Calculated properties

* In5NP2As2 (Cm): DFT (PBEsol) volume 24.0 Å³/atom
* strontium copper nickel arsenide (Sr$_{2}$Cu$_{3}$NiAs$_{4}$) (No. 115): DFT (r2SCAN) density of states within about 0.4 eV of the Fermi level 0.416 states/eV per atom
* Hg5SeTe4 (Cm), (010) surface, 6.8 Å film: hybrid DFT (HSE06) theoretical smallest direct gap 1.346 eV
* indium aluminum phosphide (InAlP$_{2}$) (No. 122), indium-site germanium, 1 in 8: hybrid DFT (HSE06) theoretical widest gap near the Fermi level 1.376 eV, theoretical gap between filled and empty levels 0.000 eV; vs lab value: Al0.5In0.5P (alloy, F-43m): smallest direct gap 2.61 eV (film, 6e+17 carriers per cm³, p-type cladding layer in laser structure, photoreflectance)
* Ca-Mg-La compound CaMg$_{5}$La$_{4}$ (No. 123): SevenNet-l3i5 (machine-learned potential) elastic constant C44 18.74 GPa, Poisson's ratio (Hill average) 0.380
* Y4Ge7 (P21), neutral Ge vacancy (site 1 of 4), 44-atom cell: optB88-vdW theoretical gap between filled and empty levels 0.000 eV
* BiSb2Te4 (R-3m): HSE06+D3(BJ) theoretical band gap 0.00 eV
* vanadium gold copper carbide (V$_{4}$AuCuC$_{2}$) (No. 187), (11$\bar{2}$0) surface plane, 4.3 Å film: hybrid DFT (HSE06) (remark: doubtful: it includes the strain energy of another functional's geometry) surface energy 2.44 J/m2
* Si$_{5}$C$_{3}$ (No. 156), (11$\bar{2}$0) surface plane, 4.8 Å film: hybrid DFT (HSE06) (remark: doubtful) theoretical band gap 0.20 eV
* Fe2CoPd3 (P4/mmm), (110) surface, 7.5 Å film: hybrid DFT (HSE06) (remark: doubtful: the cells may be in different spin or electronic states, so their differences needn't come from the stated change) density of states within about 0.2 eV of the Fermi level 0.272 states/eV per atom, spin polarisation near the Fermi level -35.59 %, largest spin moment on one atom 3.560 μB
* Zr-Ir-Pd-Al compound Zr$_{3}$Ir$_{2}$PdAl$_{3}$ (No. 189), (10$\bar{1}$0) surface plane, 6.2 Å film: HISS work function 3.69 eV
* Y-Ni-In-Sn compound Y$_{4}$Ni$_{2}$InSn$_{4}$ (No. 2), neutral vacancy on the yttrium sublattice (16-fold site), 33-atom cell: vdW-DF-cx density of states within about 0.4 eV of the Fermi level 0.563 states/eV per atom
* cadmium zinc sulfide (CdZn$_{5}$S$_{6}$) (No. 8), neutral vacancy on the zinc sublattice (site 4 of 5), 24-atom cell, from the pure elements: vdW-DF-C09 (remark: doubtful: it includes the strain energy of another functional's geometry) formation energy 4.13 eV
* hexagonal lanthanum(III) oxide (No. 164): HSE06+BSE (remark: doubtful) binding energy of the lowest direct exciton 0.560 eV, refractive index at 589 nm with excitons 2.167; vs lab value: refractive index 1.89 (at 2000 nm)
* lanthanum gallium germanide (LaGaGe) (No. 156), neutral vacancy on the germanium sublattice, 24-atom cell, from the pure elements: DFT (LDA) formation energy 1.85 eV
* Ca-Cu compound Ca$_{4}$Cu (No. 221), copper-site palladium, 1 in 8: r2SCAN+SOC (remark: doubtful) substitution energy -1.63 eV
* β-platinum(IV) oxide (No. 58), (001) surface plane, 4.7 Å film: LAK work function 5.61 eV
* Na3MgHP2O8 (P-1), neutral Na vacancy (3-fold site), 45-atom cell: DFT (r2SCAN) net spin moment of the cell 1 μB, largest spin moment on one atom 0.097 μB
* Ca2Au2Al (C2/c), (100) surface, 9.8 Å film: hybrid DFT (HSE06) (remark: doubtful: it includes the strain energy of another functional's geometry) surface energy 0.61 J/m2
* Ti-W compound Ti$_{3}$W$_{4}$ (No. 42): EAM (force field) (remark: doubtful: the cell is unstable against strain in DFT) bulk modulus 189 GPa
* Y-Ni-Al compound YNiAl$_{3}$ (No. 62), (001) surface plane, 5.3 Å film: HSEsol (remark: doubtful: it includes the strain energy of another functional's geometry) surface energy 1.85 J/m2
* Pu-Ru compound PuRu (No. 221), (110) surface plane, 11.7 Å film: PBEsol+SOC (remark: doubtful) density of states within about 0.2 eV of the Fermi level 2.622 states/eV per atom, largest spin moment on one atom 4.647 μB, largest orbital moment on one atom, in size 2.233 μB
* yttrium aluminum oxide (YAl$_{3}$O$_{6}$) (No. 15), (100) surface plane, 9.6 Å film: WC theoretical smallest direct gap 2.727 eV
* γ-germanium(IV) nitride (No. 227), germanium-site tantalum (4-fold site), 1 in 12: DFT (r2SCAN) theoretical widest gap near the Fermi level 2.334 eV, theoretical gap between filled and empty levels 0.000 eV
* SnSi4C2Ge3 (Imm2): r2SCAN+D3(BJ) volume 17.1 Å³/atom
* Rb2N3I (P4/mbm), Te substituting for I, 1 in 8: TPSSh theoretical widest gap near the Fermi level 3.024 eV, theoretical gap between filled and empty levels 1.137 eV, net spin moment of the cell 1 μB
* SnHgSe2 (R3m), sheet, 2 layers: r2SCAN+D3(BJ) (remark: doubtful) electron affinity 4.25 eV
* calcium silver gallium sulfide (CaAg$_{2}$GaS$_{4}$) (No. 121), (100) surface plane, 6.8 Å film: hybrid DFT (HSE06) theoretical band gap 0.00 eV
* ilmenite NiTiO3 (R-3): PBEsol+U (remark: not the ground state) largest spin moment on one atom 1.791 μB; vs lab value: ordered moment 2.25 μB (ilmenite, for Ni)
* Ca-Pt-Au compound Ca$_{2}$PtAu (No. 123), (110) surface plane, 5.0 Å film: hybrid DFT (HSE06) (remark: doubtful: it includes the strain energy of another functional's geometry) surface energy 0.66 J/m2
* chalcopyrite MgSnAs$_{2}$: hybrid DFT (HSE06) density 4.410 g/cm³, mean distance to the nearest neighbour 2.614 Å, lattice constant a 6.086 Å, lattice constant c 11.91 Å, mean distance from Sn to its 4 nearest neighbours 2.613 Å
* Mg2Zn4Se4TeS (Cm): PBE0 theoretical band gap 3.21 eV